Compound; Symmetry; System; Functional; Remark; Result
monoclinic Ca2Sc3InO8; Cm; -; PBE0-1/3; -; energy of mixing from CaSc2O4 and CaIn2O4 in the Cmcm structure 7.264 meV/atom
orthorhombic Cu2SnS2Se(110) slab; Cmc21; 17.3 Å thick; optB86b-vdW; doubtful: the gap is so narrow that the bands may be crossed or inverted; computed band gap 0.07 eV